Task: estimate the HSE06 result for an arsenic dopant on an oxygen site in α-quartz silica in P3_221 (in its lowest form at each charge) (remark: the spin is unsure; not checked against measurements).
Answer: lowest principal value of the elastic dipole tensor for q = +1, EF = E_VBM (positive = expansive) -4.2 eV, middle principal elastic dipole moment at charge +1, Fermi level at VBM (sign convention: positive expands the crystal) 4.0 eV and P_max(q = +1, EF = E_VBM), largest eigenvalue of the elastic dipole tensor (positive = expansion) 9.9 eV

Task: estimate the optB88-vdW//rev-vdW-DF2 result for formation of cyclo[C(CH3)CH2CH2CHCH]* and H* from cyclo[C(CH3)CH2CH2CH2CH]* on the Pt(111) facet (remark: not checked against measurements).
Answer: energy change of the surface reaction, each species adsorbed on its own -0.13 eV

Q: What does HSE06 give for Mn on Ga's site in alpha-Ga2O3 in R-3c (remark: this method missed its lab check on levels)?
A: The zero-phonon line for hole capture in charge state 0 is 2.45 eV, the Franck–Condon shift for hole capture at charge 0 is 1.25 eV, the mean energy of the phonons coupled to hole capture by a centre of charge 0 is 64 meV, the lower bound on the Huang–Rhys factor S for hole capture in charge state 0 is 19.4, the classical activation energy for non-radiative capture of a hole by the defect with charge 0 is 0.29 eV and the emission peak energy for radiative hole capture in charge state 0 is 1.20 eV.

Q: What does r²SCAN+rVV10 give for the reaction Si-O + H2O → Si-OH + H-O of one molecule with one Si-O bond in non-crystalline SiOCN with 11 atom % H (represented by Si40O40N18C10H14) (at one 1.66 Å bond picked as typical, with the attacked Si bonded to 2 O, 1 N and 1 C, and the leaving O to 2 Si at an angle of 120° to the bond) (remark: the glass is a bond-switching model; the attacked bond doesn't fully break)?
A: The zero-point vibrational energy (ZPVE) correction to the saddle-point energy relative to the free molecule and the gas-free glass is 0.01 eV and the zero-point contribution to the energy of reaction (referenced to the isolated molecule and pristine glass) is 0.12 eV.

Task: estimate the PBEsol result for HfO2:Mg (Pca2₁, 3.12% cation-site substitution, 1.56% of O sites vacant for charge balance) ((111) film at 0% biaxial strain, one quasi-random Hf31MgO63 cell) (remark: not checked against measurements).
Answer: mean static k value at fixed strain 22.1, static dielectric constant perpendicular to the film plane at constant strain 22.4, average ion-clamped dielectric constant ε∞ 5.06, static dielectric constant for E ∥ a (long axis), clamped cell 19.7, ε22(0), electronic plus ionic, at fixed strain 24.0 and low-frequency dielectric constant along [001], the polar axis, at constant strain 22.6

Task: estimate the r²SCAN+rVV10 result for a B atom (bonded to 3 Cl, and to Rh of the surface) of intact adsorbed BCl3 on bare Rh(111) (coverage 1.01 per nm²) (remark: at best metastable, as a reacted form is lower).
Answer: min. B-Cl bond distance 1.88 Å, largest bonded B–Cl distance 1.89 Å, r(B_ads–Rh_surf) 2.02 Å and perpendicular height above the outermost heavy atom of the adsorbate-free substrate 2.0 Å

Q: What does r²SCAN give for an In atom (bonded to 6 O at 2.04 to 2.59 Å) in amorphous InGaZnO4 of low density (5.53 g/cm³) (defect-free, quenched sample 4) (remark: such values missed their lab check, which had only other elements; a learned potential made the glass)?
A: The ¹¹⁵In quadrupolar coupling constant C_Q is -395 MHz and the EFG asymmetry parameter η is 0.25.

Q: What does r²SCAN ΔSCF give for N on Ge's site next to a vacancy of Ge in diamond-cubic Ge in Fd-3m (at the measured lattice, charge -3, atom: Ge with 5 Ge at 2.49 to 3.21 Å, 2.0 Å from the defect) (remark: such values missed their lab check; one k-point can split like atoms by about 0.3 eV)?
A: The Ge 2p XPS chemical shift relative to the defect-free host is -1.27 eV, the initial-state term of ΔEB(Ge 2p) (defective minus perfect crystal) is -1.26 eV and the final-state contribution to the Ge 2p core-level shift relative to the perfect crystal is -0.01 eV.

Q: What does r²SCAN give for a free-standing (100) slab, 1.85 nm thick, of silver (Ag) in Fm-3m (9 atomic layers)?
A: The electronic density of states at the Fermi energy, N(EF) is 0.258 states/(eV atom).

Q: What does PBEsol ΔSCF on r²SCAN+rVV10 geometries give for an F atom (bonded to B) of intact adsorbed BF3 on pristine (001) facet of C54-type TiSi2 (coverage 0.64 per nm²) (remark: its lab check passed, but had no case like this; the thin slab distorts; the surface is metastable, as it has a lower form)?
A: The F 1s BE (vs. EF, one-point calibration to experiment) is 686.18 eV.

Q: What does HSE06 on r²SCAN geometries give for an In atom (bonded to 6 O at 2.09 to 2.32 Å) in amorphous In-Ga-Zn oxide (In:Ga:Zn = 3:1:2) (defect-free, quenched sample 5) (remark: such values missed their lab check, which had only other elements; a learned potential made the glass)?
A: The ¹¹⁵In quadrupolar coupling constant C_Q is -281 MHz.

Q: What does r²SCAN give for cleavage along the (01-12) plane of lithium niobate (LiNbO3) in R3c (LiNbO3-type structure, cut between atomic planes 0.98 Å apart, with Li outermost on one side and O on the other)?
A: The rigid-body separation energy E_sep at a crack opening of 0.15 Å is 0.100 J/m2, the rigid-body separation energy E_sep at a crack opening of 0.3 Å is 0.328 J/m2, the rigid-body separation energy E_sep at a crack opening of 0.45 Å is 0.606 J/m2, the rigid-body separation energy E_sep at a crack opening of 0.49 Å is 0.683 J/m2, the rigid-body separation energy E_sep at a crack opening of 0.6 Å is 0.895 J/m2 and the rigid-body separation energy E_sep at a crack opening of 0.8 Å is 1.252 J/m2.